First-principles data

At the sX-LDA level, aurous cyanide (AuCN) (space group P6mm) shows a volume of 17.0 Å³/atom. According to vdW-DF3-opt1, GaPSSe3 (space group P1) (+0.5% biaxial strain in the (001) plane) has a volume of 24.5 Å³/atom. According to PET-OMat-S (machine-learned potential), Ag2MnPbS4 (space group I-42m) has a volume of 24.2 Å³/atom. According to r2SCAN+D3(BJ)-ATM, ordered RuAl$_{0.75}$In$_{2.25}$ (space group P1) has a volume of 20.8 Å³/atom.